At the MS-B86bl level, cubic W3Ta (Pm-3n) shows a volume of 16.5 Å3/atom.

According to r2SCAN meta-GGA, Mg2STe (I-42d) has a volume of 27.6 Å3/atom.

At the HSE06 hybrid DFT level, monoclinic Sr2ZnO2Br2 (C2/m) shows a volume of 22.2 Å3/atom.

At the r2SCAN meta-GGA level, Rh3PtAl4 (Pmmm) (at 6 GPa) shows a volume of 13.2 Å3/atom.

According to DFT (PBEsol), tetragonal BaFe2PAs (I4mm) (uniaxial [100] strain of +0.75%) has a volume of 18.0 Å3/atom.

According to r2SCAN meta-GGA, tetragonal K2Ti2F4BrCl3 (I4mm) has a volume of 21.5 Å3/atom.

According to DFT (PBEsol), tetragonal La5LiS8 (I-4) has a volume of 22.5 Å3/atom.

According to DFT (PBEsol), tetragonal Hf2NbAu (P4/mmm) has a volume of 19.0 Å3/atom.